Q: What does DFT-HSE06 give for Na4FeO3 (#9) (+2% axial strain in the [001] direction)?
A: The magnetic moment is 0.50 Bohr magnetons per atom.

Task: estimate the DFT-PBE result for GaAlP2 (#156).
Answer: c33 172.2 GPa, c44 39.21 GPa, isotropic Poisson ratio (VRH) 0.249, theoretical Vickers hardness (H_v, empirical model) 7.241 GPa, speed of sound (longitudinal, polycrystalline) 6.745 km s⁻¹ and transverse sound velocity v_t of the polycrystalline aggregate 3.898 km s⁻¹

Q: What does DFT-PBE give for Ba2FeVO6 (#123)?
A: The unit cell dimension a is 3.932 Å, the length of lattice vector c is 8.296 Å, the density ρ is 6.181 g/cc and the average nearest-neighbour interatomic distance is 2.100 Å.

Task: estimate the DFT-PBE result for Tb2V6MnAu (#99).
Answer: cell volume per atom 17.6 Å3/atom

Task: estimate the DFT-PBEsol result for InAlSb2 (#156) (+1% equibiaxial strain in (0001)).
Answer: ε_⊥ (normal to the (0001) plane) -0.505 %

Task: estimate the MACE-MPA-0 (machine-learned potential) result for HfZrTi2O8 (#6).
Answer: cell volume per atom 11.2 Å3/atom

Q: What does PBE+D3(BJ) give for ZrSSe (P3m1)?
A: The enthalpy of formation is -1.49 eV/atom.

Q: What does GLLB-SC give for AuCo4GaS8 (#216) (at 4 GPa)?
A: The computed bandgap is 0.93 eV.

Task: estimate the DFT-PBEsol result for GaSc5N6 (#38) (-1.5% equibiaxial strain in (001)).
Answer: computed bandgap 0.62 eV

Q: What does HSE03 give for ScInN2 (#166)?
A: The computed lowest direct band-gap energy E_dir is 3.229 eV.

Q: What does DFT (LDA) give for MgSc2S4 (Fd-3m) (started as Fd-3m)?
A: The enthalpy of formation is -1.95 eV/atom.

Q: What does DFT-PBEsol give for scandium orthotantalate (#119)?
A: The harmonic mean of the directional hole effective masses is 1.754 m_e.